Simulation summary

## ZrTiNi8As4 (Cmmm)
PW91 results
remark: doubtful: it includes the strain energy of another functional's geometry
energy relative to the composition-weighted average of ZrNi₄As₂ and TiNi₄As₂ in their P42/mnm forms: -1.606 meV per atom